Simulation summary

compound & symmetry & system & method & density of states within about 0.4 eV of the Fermi level [states/eV per atom] \\
\hline
TaRe₃S₄Te₄ & R3m, rhombohedral & antimony substituting for sulfur (next to 3 Re), substituted fraction x = 1/16 & PBEsol & 0.442 \\
Hf₂Au₂In & P4₂/mnm, tetragonal & - & optB86b-vdW & 0.568 \\
AgCuAl₄ & P3m1, trigonal & neutral antisite aluminum on the copper sublattice, 24-atom supercell & PBEsol & 0.304 \\
In4Ga3Te6Se & P-1 & neutral Te-on-Ga antisite (site 1 of 2), 28-atom cell & BEEF-vdW & 0.439 \\